Calculated properties

- La₃Mg₂Pd₂Si₄ [No. 71]: DFT-r2SCAN colour CIELAB (L*) 76, colour CIELAB (a*) 0.00, colour CIELAB (b*) 0.00, colour CIELAB (C*) 0.00
- Ca₂YHfSb₄ [No. 10]: r2SCAN+rVV10 elastic constant (C44) 43.3 GPa, elastic constant (C55) 41.9 GPa, elastic constant (C66) 30.2 GPa, elastic constant (C15) -19.4 GPa, elastic constant (C25) 20.4 GPa, elastic constant (C35) -0.8 GPa